DFT results

At the DFT-HSE06 level, Cu2GeO3 (Imm2) (remark: doubtful) shows a computed electronic band gap of 1.3 eV. According to HSE03, ScCuSSe (P3m1) (on the lattice of LuCuSSe) has a computed electronic band gap of 1.7 eV. At the DFT-r2SCAN level, tetragonal AgFPbTe (P4/nmm, tetragonal) (P = 3 GPa) shows a lattice parameter along the a axis of 4.223 Å, a unit-cell edge length c of 9.688 Å, a mass density of 8.875 g cm⁻³, an average nearest-neighbour interatomic distance of 2.712 Å, a shortest bond length from F to its first coordination sphere of 2.546 Å and a longest F bond length in the first coordination shell of 2.546 Å. According to revPBE0, orthorhombic B₂SrTe₄ (Cccm, orthorhombic) has a mean atomic volume of 30 Å^3/atom. According to B3LYP, trigonal As₂Bi₄Se₃ (P3̄m1, trigonal) (under uniaxial strain of -2% in the [11̄00] direction) (remark: doubtful: the k-points may have missed a band edge, or a crossing of bands) has a computed electronic band gap of 1.2 eV. According to SevenNet-l3i5 (machine-learned potential), trigonal CdCu₃O₆Zn₂ (P3m1, trigonal) has a mean atomic volume of 13 Å^3/atom. According to DFT (LDA), tetragonal InTi₃ (I4/mmm, tetragonal) (under uniaxial strain of -1% in the [001] direction) has a mean density of states in a window of roughly ±0.2 eV centred on E_F of 0.969 states/eV per atom, an average band velocity magnitude at E_F of 2.430 10⁵ m/s, a total energy per atom referenced to zero strain of 1.018 meV atom⁻¹ and a σ_uniaxial (tensile > 0) of -1.284 GPa. According to HSE06+D3(BJ), monoclinic ordered InSe₀.₇₅S₀.₂₅ (Cm, monoclinic) has a bulk modulus of 33 GPa. At the RS-DDH level, orthorhombic antimony selenide (under biaxial strain of -3% in the (100) plane, other dimensions fixed) shows a computed electronic band gap of 1.0 eV. As measured, unstrained Sb2Se3 (Pnma) has a band gap of 1.15 eV. According to DFT-PBEsol, cubic Cs₂S (cesium sulfide) (Fm3̄m, cubic) has a computed E_g^dir of 2.658 eV. According to SCAN+rVV10, trigonal F₆GeLiTl (P312, trigonal) (remark: doubtful: it includes the strain energy of another functional's geometry) has a ΔH_f of -2.7 eV atom⁻¹. According to DFT-PBEsol, tetragonal I₄InLiNa₂ (I4/mmm, tetragonal) (remark: without LO-TO splitting) has a top zone-centre optical mode of 251 cm^-1. At the SOGGA level, tetragonal ordered Ti₀.₅Hf₀.₅Ga₃ (P4/mmm, tetragonal) (remark: doubtful) shows a mean density of states in a window of roughly ±0.2 eV centred on E_F of 0.522 states/eV per atom. According to r2SCAN+rVV10, tetragonal In₂Mg₆N (P4/mmm, tetragonal) has a ΔH_f of -0.3 eV atom⁻¹. At the DFT-PBEsol level, cubic cadmium fluoride shows a computed electronic band gap of 2.9 eV. When it is measured, the band gap is 8.0 eV (approximate value). According to HSE06+D3(BJ), monoclinic MoO₇SW₃ (Pm, monoclinic) has a mean atomic volume of 12 Å^3/atom. At the MS-PBEl level, orthorhombic InO₄W (Cmmm, orthorhombic) (+3% (001) biaxial strain) shows a mean atomic volume of 13 Å^3/atom. At the DFT-HSE06 level, tetragonal LaOBr (lanthanum oxybromide) (P4/nmm, tetragonal) (P = 1 GPa) (remark: without LO-TO splitting) shows a top zone-centre optical mode of 462 cm^-1. At the DFT-HSE06 level, 2H-Si₀.₅Ge₀.₅ (under biaxial strain of +2.4% in the (0001) plane, other dimensions fixed) shows a computed electronic band gap of 0.7 eV. In the lab, Si0.5Ge0.5 (alloy, amorphous) shows an optical gap of 1.43 eV (film, hydrogenated a-Si,Ge:H, about 50 at.% Ge, magnetron sputtered, Tauc plot). At the DFT-r2SCAN level, L11 CuNi (R3̄m, rhombohedral) shows a mean atomic volume of 11 Å^3/atom. According to DFT-r2SCAN, AlBP2 (P-4m2) has a lowest Γ-point phonon frequency excluding acoustic modes (imaginary reported as negative) of 203.6 cm^-1. At the DFT-r2SCAN level, rhombohedral GaHf₂Si₃ (R3̄m, rhombohedral) (lattice fixed to that of Hf₂GaAl₃) shows a ρλ along the c-axis of 13.77 10⁻¹⁶ Ω m². According to DFT (LDA), hexagonal CuLaPb (P6₃mc, hexagonal) (remark: doubtful: it includes the strain energy of another functional's geometry) has a ΔH_f of -0.4 eV atom⁻¹. At the DFT-HSE06 level, trigonal Al₂InN₃ (P3m1, trigonal) (P = 3 GPa) shows a computed E_g^dir of 2.371 eV.